Compound; System; Theory; Remark; Energy of mixing from Ta3Br8 and Ta3Cl8 as such sheets [meV/atom]
Ta3Br6Cl2; sheet; LDA; doubtful: it includes the strain energy of another functional's geometry; 11.55